Simulation summary

The reaction [C5HF6O2]* + HfCp(NMe2)3 → NMe2* + [C5HF6O2]Hf(C5H5)(NMe2)2 (HfCp(NMe2)3 = (cyclopentadienyl)tris(dimethylamido)hafnium) at a full inhibitor layer of hexafluoroacetylacetone (enol) (bound by Hhfac + NH2* → C5HO2F6* + NH3; 1.7 per nm²) on amorphous Si3N4 surface with 4.3 NH2 nm⁻² and 4.3 NH nm⁻² (1.16 nm² cell, gas at 10 Pa) was studied in transition-state theory on HSE06-D3(BJ)//r2SCAN+rVV10 (remark: not checked against measurements; a higher saddle may lie on the way; its edge-sharing tetrahedra may be unusually reactive; one patch of a glass that a learned potential made; the slab has a lower form; with estimated vibrations), where its log10 of the first-order rate constant for reaction of the adsorbed species, in s⁻¹, at 250 °C equals -21.1.
The reaction O-[C4H12NSi]* + Hf(OiPr)4 → O-Hf(OiPr)3* + [C4H12NSi]OiPr (Hf(OiPr)4 = tetraisopropoxohafnium) at a full inhibitor layer of bis(dimethylamino)dimethylsilane (bound by SiMe2(NMe2)2 + H* → SiC4H12N* + C2H7N; 2.1 per nm²) on amorphous SiO2 surface with an OH density of 4.1 nm⁻² (1.45 nm² cell, gas at 10 Pa) was studied in transition-state theory on ωB97M-V//r2SCAN+rVV10 (remark: not checked against measurements; an unconfirmed saddle; one patch of a glass that a learned potential made; the slab has a lower form; with estimated vibrations), where its log10 of the first-order rate constant for reaction of the adsorbed species, in s⁻¹, at 250 °C equals -1.3.
Within transition-state theory on rev-vdW-DF2//r2SCAN+rVV10, the reaction RuCp2 → Ru(C5H5)* + C5H5* (RuCp2 = bis(cyclopentadienyl)ruthenium) on amorphous Al2O3 surface with an OH density of 7.2 nm⁻² (1.11 nm² cell, gas at 10 Pa) (remark: this method missed its lab check on sticking probabilities; a higher saddle may lie on the way; one patch of a glass that a learned potential made; the saddle covers only part of the step; the saddle may be that of another motion; the slab has a lower form; with estimated vibrations) is found to have a log10 of the first-order rate constant for reaction of the adsorbed species, in s⁻¹, at 250 °C of -19.7.
The reaction Ru(dmbd)(CO)3 → C9H9O3Ru* + H* (by C-H scission; Ru(dmbd)(CO)3 = tricarbonyl(2,3-dimethylbutadiene)ruthenium) at a full inhibitor layer of pyridine (bound by pyridine → pyridine*; 2.5 per nm²) on bare (0001) face of ruthenium (1.57 nm² cell, gas at 10 Pa) was studied in transition-state theory on optB88-vdW//r2SCAN+rVV10 (remark: not checked against measurements; with estimated vibrations), where its log10 of the first-order rate constant for reaction of the adsorbed species, in s⁻¹, at 250 °C equals -9.1.
Within transition-state theory on HSE06-D3(BJ)//r2SCAN+rVV10, the reaction [C5H7O2]* + Hf(NEtMe)4 → NEtMe* + [C5H7O2]Hf(NEtMe)3* (Hf(NEtMe)4 = tetrakis(ethylmethylamido)hafnium) at a full inhibitor layer of acetylacetone (enol) (bound by Hacac + OH* → C5H7O2* + H2O; 3.3 per nm²) on amorphous HfO2 surface with an OH density of 6.7 nm⁻² (1.19 nm² cell, gas at 10 Pa) (remark: not checked against measurements; a higher saddle may lie on the way; an unconfirmed saddle; crowded by its periodic images; one patch of a glass that a learned potential made; with estimated vibrations) is found to have a log10 of the first-order rate constant for reaction of the adsorbed species, in s⁻¹, at 250 °C of -16.1.
The reaction Hf(OtBu)4 → Hf(OtBu)3* + OtBu* (Hf(OtBu)4 = tetrakis(tert-butoxo)hafnium) at a full inhibitor layer of acetylacetone (enol) (bound by Hacac → C5H7O2* + ½ H2; 2.7 per nm²) on bare Cu(111) (1.48 nm² cell, gas at 10 Pa) was studied in transition-state theory on optB88-vdW//r2SCAN+rVV10 (remark: not checked against measurements; an unconfirmed saddle; the inhibitors move aside, over an unknown barrier; with estimated vibrations), where its log10 of the first-order rate constant for reaction of the adsorbed species, in s⁻¹, at 250 °C equals -4.0.
The reaction O-H* + MoCl5 → O-MoCl4* + HCl at a full inhibitor layer of aniline (bound by aniline + OH* → C6H6N* + H2O; 2.7 per nm²) on amorphous TiO2 surface with an OH density of 4.1 nm⁻² (1.46 nm² cell, gas at 10 Pa) was studied in transition-state theory on rev-vdW-DF2//r2SCAN+rVV10 (remark: not checked against measurements; from a constrained structure, not a true saddle; its electronic state is in doubt; one patch of a glass that a learned potential made; the products lie above the transition state; with estimated vibrations), where its log10 of the first-order rate constant for reaction of the adsorbed species, in s⁻¹, at 400 °C equals 5.4.